Calculated properties

Within optB88-vdW on rev-vdW-DF2 geometries, an ordered monolayer of the amine C12H27N (R-NH2 → RNH2*, R = dodecyl) on bare ZrN(100) (3.82 molecules per nm², 2 per cell) (remark: not checked against measurements) is found to have a monolayer formation energy per molecule from the uncoated substrate and the vapor (negative values favorable) of -2.35 eV. Within optB88-vdW//rev-vdW-DF2, N2H4* → 2 NH2* on Cl-precovered Mo(110) (5.3 Cl/nm²) (1.12 nm² surface supercell) (remark: the same calculation in rev-vdW-DF2 missed its lab check on clean surfaces' barriers; the layer rearranges into a higher form than its reference, and a lower one may exist; any barrier to entering the layer is left out) is found to have a TS energy vs. gas-phase reactant of -1.25 eV. the aqueous cleavage of the Ge-O bond of Ge(SiH3)3-OH (a cluster model of SiGe) by HF2⁻ (3 further explicit waters, etchant at 1 mol/L, associative path) was studied in ωB97M-V/SMD//B3LYP-D4 (remark: this method missed its lab check; no saddle was found, so a constrained structure stands in for it), where its free energy of the second transition state (Ge–O bond breaking) relative to the isolated reactants at 25 °C equals 29.0 kJ mol⁻¹. Ga on Si's site next to interstitial Cr in diamond cubic Si [Fd-3m] (charge +1, spin 2, about Cs symmetry, nucleus: Si with 3 Si at 2.35 to 2.38 Å, 1 Ga at 2.53 Å and 1 Cr at 2.66 Å, 2.66 Å from the atom with the most spin, mean of 2 alike) was studied in r²SCAN on HSE06 geometries, where its spin-up minus spin-down electron count in the atom's Voronoi cell equals 0.011 electrons. Ga-site Pt in ordered Ga0.25Al0.75P [P-43m] (chemically ordered alloy) was studied in r²SCAN with HSE06 band edges (remark: spin-orbit coupling matters here, and is left out; less sure for a partly filled d or f shell), where its ε(+1/0) − Ev equals 0.65 eV, its Ec − ε(+1/0) equals 1.66 eV, its ε(0/-1) − Ev equals 1.38 eV, its Ec − ε(0/-1) equals 0.93 eV, its ε(-1/-2) − Ev equals 1.91 eV and its Ec − ε(-1/-2) equals 0.40 eV. Within PBEsol with a finer k-mesh on r²SCAN+rVV10 geometries, a shorted FeCAP made of (001)-oriented Pca21 HfO2 and W(110) electrodes (8 cation planes thick, bcc W strained to fit the film, abrupt single-domain model, polarization counted from cubic fluorite, with 1/2 O removed for each outermost cation at its top interface, polarized toward the top interface) (remark: not checked against measurements; includes any change in the interface's reconstruction) is found to have an uncorrected reaction energy for oxygen loss from the stoichiometric interface, referred to O2 at 0 K of 4.55 eV per O removed. A substrate-free layer, 0.66 nm thick, parallel to the (112) plane of NbP [I41md] (asymmetric slab of 6 atomic layers, ordered F adlayer of 3.4 atoms/nm² on the Nb-terminated top surface, T = 300 K, transport along [1-10]) was studied in PBEsol + non-self-consistent spin-orbit coupling on rescaled r²SCAN geometries (remark: not checked against measurements; functionals differ widely on its moments), where its conductance per unit width in the ballistic limit equals 2.86 G₀/nm, its area-specific ballistic conductance G_bal/A equals 0.340 ×10¹⁵ S/m², its Sharvin conductance per unit area relative to the bulk value equals 5.27, its (σ/τ)/(σ/τ)_bulk at equal constant τ equals 2.06 and its fraction of the adsorbate-free film's ballistic conductance along the same lattice direction equals 0.625. Within HISS, an O vacancy near the interface of Al2O3 on Ga-terminated GaAs(001) (5.9 Å into the amorphous Al2O3 from interface 2, the lower cation-terminated (001) face of GaAs against Al2O3, at a site bonded to 3 Al) (remark: one site in one model; a metastable level in HSE06; the same calculation in HSE06 missed its lab check) is found to have a thermodynamic charge-state transition energy (+1/0) from the valence band top of GaAs of 1.19 eV. an N vacancy with added H near the interface of Si3N4 on the polar faces of GaN (1.5 Å inside the a-Si3N4 layer, measured from interface 1 with the Ga-face (0001) of GaN) was studied in HSE (remark: one site in one model; the defect moves or rebonds away from this site; the passivant doesn't stay bonded at the defect; not checked against measurements), where its binding energy Eb referenced to an isolated H atom, positive for a bound state, with the defect charge unchanged at +1 equals 2.16 eV, its binding energy Eb referenced to an isolated H atom, positive for a bound state, with the defect charge unchanged at 0 equals 3.82 eV, its binding energy of H in the p-type limit (EF at the GaN VBM, free-atom reference, positive if bound) equals 4.41 eV, its H binding energy Eb (free-atom reference, positive if bound, EF at GaN midgap) equals 2.85 eV and its energy released on binding a free H atom with the Fermi level at the bottom of the GaN conduction band equals 2.64 eV. Within r²SCAN+rVV10, a shorted capacitor of polar (Pca21) Hf0.5Zr0.5O2 (001) between RuAl(110) electrodes (8 cation planes thick, ordered alloy, CsCl-type RuAl strained to fit the film, abrupt single-domain model, polarization counted from cubic fluorite, with 1/2 F added for each outermost cation at its top interface, polarized away from the top interface) (remark: not checked against measurements) is found to have a Pz(film center)/Pz(bulk) of 103 %. A surface Cu atom (bonded to 9 Cu, and to C of the adsorbate; 0.1 Å above the adsorbate-free surface's top heavy atom) beside reacted LaCp3 (split into C10H10La (on Cu) and C5H5 (on Cu)) on bare Cu(111) surface (surface coverage 1.14 nm⁻²) was studied in r²SCAN on r²SCAN+rVV10 geometries (remark: other products may be lower), where its Q_Bader of Cu (ground state) equals 0.11 e and its net Bader charge of the core-ionized copper atom, core-hole charge included equals 0.60 e. MoI4 + Zn(C2H5)2 → Mo(C2H5)I3 + Zn(C2H5)I (gas-phase ligand exchange) was studied in transition-state theory with Eckart tunneling on ωB97M-V//ωB97X-D3(BJ) (remark: not checked against measurements; overstated, as the saddle lies below the reactants), where its decadic logarithm of the fraction of reactive collisions in the infinite-pressure limit at 100 °C equals -4.7, its decadic logarithm of the fraction of reactive collisions in the infinite-pressure limit at 200 °C equals -5.1, its decadic logarithm of the fraction of reactive collisions in the infinite-pressure limit at 300 °C equals -5.3 and its decadic logarithm of the fraction of reactive collisions in the infinite-pressure limit at 400 °C equals -5.4. A Fe interstitial defect in MgO (defect charge +3, spin magnetic moment 5 μB) was studied in HSE, where its Fe–O interatomic distance (4 closest O neighbours) equals 1.81 Å, its force constant k of the Fe–O stretch (4 nearest O atoms) equals 18.5 eV/Å², its Fe–Mg interatomic distance (4 closest Mg neighbours) equals 2.32 Å and its force constant k of the Fe–Mg stretch (4 nearest Mg atoms) equals 9.4 eV/Å². Within r²SCAN, Pd-site Nb in Pd2Si [P-62m] (lowest-energy inequivalent site) is found to have a net Bader charge of niobium of 1.25 e, a local magnetic moment on Nb of 0 μB, a defect relaxation volume of 4.1 Å^3, a shortest niobium-silicon distance of 2.71 Å and a shortest niobium-palladium distance of 2.80 Å. Within r²SCAN molecular dynamics, the recoil ejection of AlO from the surface of initially bare Al(110), then modified (added O: 2.2 per nm²) (kick along the outward normal to the group AlO as a whole with ligands that it shared with its neighbours, which has 6 Al-Al, 1 Al-O and 2 O-Al bonds to the surface and whose Al lies 1.29 Å below the highest atom, 0.90 nm² cell at 0 K, one trajectory after a recoil of 8.59 eV, the departing fragment being the kicked atoms with any ligands that hung on them, less any that have broken away) is found to have a magnetic moment within the departing fragment's atomic spheres at 108.7 fs of 0.08 μB, a magnetic moment within the departing fragment's atomic spheres at 147.5 fs of 0.11 μB, a magnetic moment within the departing fragment's atomic spheres at 150.5 fs of 0.11 μB, a magnetic moment within the departing fragment's atomic spheres at 153.5 fs of 0.12 μB and a magnetic moment within the departing fragment's atomic spheres at 156.5 fs of 0.12 μB. Within r²SCAN+rVV10, a shorted FeCAP made of (001)-oriented Pca21 ZrO2 and Mo(110) electrodes (8 cation planes thick, bcc Mo strained to fit the film, abrupt single-domain model, polarization counted from cubic fluorite, with 1 O removed for each outermost cation at its top interface, polarized toward the top interface, planes counted from the interface that the polarization points away from) (remark: not checked against measurements) is found to have an out-of-plane polar off-centering of cations relative to anions in cation plane 2 of 0.21 Å, an out-of-plane polar off-centering of cations relative to anions in cation plane 3 of 0.23 Å, an out-of-plane polar off-centering of cations relative to anions in cation plane 4 of 0.23 Å, an out-of-plane polar off-centering of cations relative to anions in cation plane 5 of 0.23 Å, an out-of-plane polar off-centering of cations relative to anions in cation plane 6 of 0.23 Å and an out-of-plane polar off-centering of cations relative to anions in cation plane 7 of 0.22 Å. Within r²SCAN, interstitial C near the Si(001)/Si4O5N2 interface (0.7 Å into the Si from interface 2, bonded to 1 H + 3 Si at charge +2, bonded to 3 Si at charge -2) (remark: one site in one model; the defect moves or rebonds away from this site; the same calculation in HSE06 missed its lab check) is found to have an energy of the +1/0 charge transition level above the valence-band maximum of silicon of 0.00 eV. Within r²SCAN, GaN, layered hexagonal, buckling suppressed by constraint, cation-site dopants Li (12.5%) and Hf (25%) (zero external stress, random alloy modelled by one Ga30Hf12Li6N48 SQS) (remark: not checked against measurements) is found to have a cell length a of 3.449 Å and a lattice parameter c of 4.603 Å. A vacancy on the Hf sublattice next to Hf-site W in baddeleyite-type HfO2 (charge -3, spin 1/2, about C1 symmetry, nucleus: O with 1 W at 1.85 Å and 1 Hf at 2.01 Å, 1.85 Å from the atom with the most spin) was studied in DD-PBE0 on HSE06 geometries, where its ¹⁷O isotropic hyperfine coupling constant equals 1.15 MHz, its axial component of the ¹⁷O hyperfine tensor, (A∥ − A_iso)/2 equals -12.9 MHz and its spin-up minus spin-down electron count in the atom's Voronoi cell equals 0.083 electrons. Substitutional Er in Ge (q = +1, Er relaxed off-site, no electron–phonon scattering, defect density 1e20 cm⁻³) was studied in r²SCAN + T-matrix and Boltzmann transport (remark: this method missed its lab check on dopants that give free carriers; rough, as its electronic state depends on the k-points; sensitive to a small gap between the defect's levels; its structure depends on the supercell's size), where its mean phonon-defect scattering rate at 0.5 THz (force-constant perturbation only) equals 0.20 ns⁻¹, its mean phonon-defect scattering rate at 1 THz (force-constant perturbation only) equals 5.0 ns⁻¹, its mean phonon-defect scattering rate at 1.5 THz (force-constant perturbation only) equals 92 ns⁻¹, its mean phonon-defect scattering rate at 2 THz (force-constant perturbation only) equals 120 ns⁻¹, its mean phonon-defect scattering rate at 3 THz (force-constant perturbation only) equals 90 ns⁻¹ and its mean phonon-defect scattering rate at 4 THz (force-constant perturbation only) equals 22 ns⁻¹. Within r²SCAN on HSE06 geometries, Mg on Si's site next to interstitial K in alpha-quartz SiO2 [P3221] (charge 0, spin 1/2, about C1 symmetry, nucleus: O with 2 Si at 1.64 to 1.66 Å and 1 K at 2.77 Å, 5.01 Å from the atom with the most spin) (remark: HSE06, which gave the structure, may spread the hole too far) is found to have a CQ(¹⁷O) of -5.44 MHz and a spin-up minus spin-down electron count in the atom's Voronoi cell of 0.012 electrons. the reaction N2H4* → 2 NH2* on Ir(111) precovered with 7.8 CO per nm² (1.03 nm² cell) was studied in harmonic transition-state theory on optB88-vdW//rev-vdW-DF2 (remark: the same calculation in rev-vdW-DF2 missed its lab check on clean surfaces' barriers; the layer rearranges into a higher form than its reference, and a lower one may exist; any barrier to entering the layer is left out; the saddle is mainly another motion than the bond's breaking), where its log10 of the reactive sticking coefficient at 300 °C, neglecting site blocking by the layer equals 0.0. Within r²SCAN, silicon on the gallium site near the interface of a-HfO2 on a-InGa3Zn2O8 (0.6 Å into the amorphous InGa3Zn2O8 from interface 2, at a site bonded to 4 O, Fermi level at the VBM of amorphous InGa3Zn2O8, against Si and α-Ga) (remark: one site in one model; not checked against measurements) is found to have a defect formation energy E_f for q = +1 of -4.00 eV. Within DD-PBE0 on HSE06 geometries, Pt on Al's site in wurtzite AlN [P63mc] (charge -1, spin 1, about Cs symmetry, nucleus: N with 3 Al at 1.82 to 1.85 Å and 1 Pt at 2.17 Å, 2.17 Å from the atom with the most spin, mean of 2 alike) is found to have a ¹⁴N isotropic hyperfine coupling constant of 8.73 MHz, a dipolar hyperfine coupling T of ¹⁴N (A∥ = A_iso + 2T) of 3.82 MHz, a ¹⁴N nuclear quadrupole coupling constant of 2.10 MHz and a spin-up minus spin-down electron count in the atom's Voronoi cell of 0.171 electrons. AsH3 on hydroxyl-covered β-Ga2O3(010), terminal OH density 5.8 nm⁻², bridging OH density 5.8 nm⁻² (non-dissociative adsorption, θ = 0.73 nm⁻²) was studied in r²SCAN+rVV10, where its sum of the net atomic Bader charges over the adsorbate equals 0.07 e and its VL shift upon adsorption equals -0.16 eV. Within PBE0-D3(BJ)/SMD//B3LYP-D4, the aqueous cleavage of the Ga-N bond of GaCl2(H2O)-NHGa(OH)2(H2O) (a cluster model of GaN) by H2O2 (keeping its O-O bond) (3 additional explicit water molecules, 1 M etchant, pathway in which the metal first binds the incoming group) (remark: this method missed its lab check; the change with temperature is unreliable; the metal has fewer neighbors than in many solids, so may react far more easily than its film; the metal may hold too few waters; ωB97M-V's barriers on metals are below measured ones; forms with a further bridge, which can be much lower, were left out) is found to have a per-bond log10 TST rate (rate in s⁻¹) for 1 M etchant at T = 80 °C of -0.6. Within PBEsol on rescaled r²SCAN geometries, a Cl interstitial defect in Nb4N3 [I4/mmm] (lowest-energy site, Cl coordinated by 6 Nb and 12 N, Cl from HCl with H2 as by-product) (remark: not checked against measurements) is found to have a solution energy without ZPE correction of 3.45 eV and a ZPE-corrected solution energy (ZPE from r2SCAN) of 3.46 eV. Within HSE, polar orthorhombic (Pca21) Hf0.5Zr0.5O2 with Sc on 3.12% of the cation sites and F on 1.56% of the anion sites (zero external stress, random alloy modelled by one Zr16Hf15ScO63F SQS) (remark: not checked against measurements) is found to have a theoretical Eg (counting any defect levels) of 5.72 eV. Within r²SCAN, an O atom (bonded to 2 In and 1 Ga; 3.88 Å from the defect) at interstitial H (charge -1; as a hydroxyl; nearest metals Ga at 2.5 Å, Ga at 2.5 Å, Ga at 2.5 Å, Ga at 2.6 Å and In at 2.8 Å) in In-Ga-O in the amorphous phase (In:Ga at. ratio 1:2) (remark: such values missed their lab check; a learned potential made the glass; metals trap two of the electrons, and in HSE06 such forms are almost never as stable as charge +1; includes a lasting rearrangement of the glass) is found to have a C_Q(¹⁷O) of 4.19 MHz and an electric-field-gradient (EFG) asymmetry η of 0.25. Within r²SCAN, an O vacancy with added 2 F near the interface of Al-doped HfO2/SiO2 on Si(001) (0.5 Å into the amorphous SiO2 from interface 2, the first interface of SiO2 with HfO2) (remark: one site in one model; not checked against measurements) is found to have an EB (positive = exothermic binding) from 2 atomic F, same charge 0 on both sides of the reaction of 10.50 eV, an energy gained on binding 2 isolated fluorine atoms, Fermi level at the VBM of Si of 10.50 eV, a binding energy relative to 2 free F atoms (positive if bound), Fermi level at mid-gap of Si of 10.50 eV and a binding energy relative to 2 atomic F (positive if bound), EF = E_VBM + Eg of Si of 10.50 eV. Within LAK on r²SCAN geometries, an O atom (bonded to 1 Ga and 3 Zn; 3.31 Å from the defect) at interstitial H (charge -1; as a hydroxyl; nearest metals Ga at 2.5 Å, Ga at 2.5 Å, Ga at 2.6 Å, Ga at 3.0 Å and Ga at 3.1 Å) in amorphous Ga-Zn oxide (Ga:Zn = 2:1) (remark: such values missed their lab check; a learned potential made the glass; metals trap two of the electrons; includes a lasting rearrangement of the glass) is found to have a C_Q(¹⁷O) of 2.81 MHz. Within r²SCAN, C on Si's site next to Si on C's site in 4H-SiC [P63mc] (4H polytype, charge +1, Cs symmetry, atom: the defect's Si, with 1 C and 3 Si as neighbours) is found to have an Einstein frequency along the stiffest axis (all other atoms fixed) of 530 1/cm, a single-atom vibrational frequency along the axis of intermediate stiffness with all other atoms frozen of 466 1/cm and a single-atom vibrational frequency in the softest direction with all other atoms frozen of 371 1/cm.